Computed values

* intermetallic Ti3AuAl2 (space group Cmmm): BLYP density of states within about 0.2 eV of the Fermi energy 1.040 states/eV per atom
* scandium indium gallium nitride (ScIn2Ga3N6) (space group P3m1): DFT-LDA (remark: doubtful: it includes the strain energy of another functional's geometry) E_f -0.71 eV/atom
* titanium aluminum antimonide (Ti4AlSb), (110)-oriented film, film thickness ~10 Å, plane indexed on the ordered lattice, Sc replacing the outermost Ti atoms: DFT (PBEsol) average nearest-neighbor distance 2.819 angstrom, vertical height h between the lowest and highest atoms 9.319 angstrom, nearest-neighbour distance from a substitution site to the rest of the slab 2.859 angstrom
* tantalum tungsten molybdenum nitride (TaW3Mo3N7) (space group Cm), niobium-for-molybdenum substitution (NbMo) (site 1 of 3), 1 out of 9: optPBE-vdW density of states within about 0.4 eV of the Fermi energy 0.479 states/eV per atom
* ruthenium nickel silicide (RuNi3Si8) (space group Fmmm), neutral nickel vacancy defect (VNi) (site 2 of 2), 24-atom host supercell: DFT (PBEsol) density of states within about 0.4 eV of the Fermi energy 0.271 states/eV per atom
* Nb2Mo2O11 (space group R-3m), sheet, 2 layers: r²SCAN+D3(BJ) (remark: doubtful) reciprocal of the direction-averaged inverse hole effective mass 1.529 mₑ
* bismuth yttrium indium oxide (Bi2YInO6) (space group Pc): MACE-MPA-0 (machine-learned potential) volume per atom 15.2 A^3/atom
* famatinite Cu3SbS4, manganese-for-antimony substitution (MnSb), 1 out of 4: DFT (PBEsol) energy of substitution -0.87 eV